DFT results

the reaction Ta((CH3)3CN)(NH2)* → Ta((CH3)3CN)(NH)* + H* on N-terminated ε-TaN(10-11); rev-vdW-DF2 (remark: this method missed its lab check; the barrier may be too low, as DFT didn't follow the whole path); activation barrier from the adsorbed reactant 1.13 eV
the reaction CH3C(O)2CHC(CH)O* → CH3C(O)2CHC(C)O* + H* on Mo(110); r²SCAN+rVV10//rev-vdW-DF2 (remark: the same calculation in rev-vdW-DF2 missed its lab check); activation barrier from the adsorbed reactant 0.80 eV
SiCl$_{2}$I* ⟶ SiCl$_{2}$* + I* at the Si-terminated (011) facet of IrSi (lattice constants b < a < c); r²SCAN+rVV10//rev-vdW-DF2 (remark: the same calculation in rev-vdW-DF2 missed its lab check); activation barrier from the adsorbed reactant 0.16 eV
SiICH2CHCH2* -> SiCH2CHCH2* + I* on RhSi(011) with the MnP structure, Si-terminated, in the b < a < c setting; optB88-vdW//rev-vdW-DF2 (remark: the same calculation in rev-vdW-DF2 missed its lab check); activation barrier from the adsorbed reactant 0.30 eV
CH$_{3}$C(CH$_{2}$)C(CH$_{2}$)(CH$_{3}$)O(a) → CH$_{3}$C(CH$_{2}$)(O)C(CH$_{2}$)CH$_{2}$(a) + H(a) on the Ru(10$\bar{1}$1) facet; optB88-vdW//rev-vdW-DF2 (remark: the same calculation in rev-vdW-DF2 missed its lab check); activation barrier from the adsorbed reactant 0.40 eV
the reaction CNH2* → NH2* + C* on Si-terminated NbSi2(10-12); r²SCAN+rVV10//rev-vdW-DF2 (remark: the same calculation in rev-vdW-DF2 missed its lab check; the surface itself rearranges); activation barrier from the adsorbed reactant 1.18 eV
conversion of the ring species cyclo[CCHCHCHCH]* to cyclo[CCCHCHCH]* with release of H* onto Co/Si-terminated CoSi(100); r²SCAN+rVV10//rev-vdW-DF2 (remark: the same calculation in rev-vdW-DF2 missed its lab check; the slab's lower magnetic state isn't used); activation barrier from the adsorbed reactant 0.69 eV
the reaction CH3O* → HCHO* + H* on Si-terminated tetragonal WSi2(112); r²SCAN+rVV10//rev-vdW-DF2 (remark: the same calculation in rev-vdW-DF2 missed its lab check); activation barrier from the adsorbed reactant 1.82 eV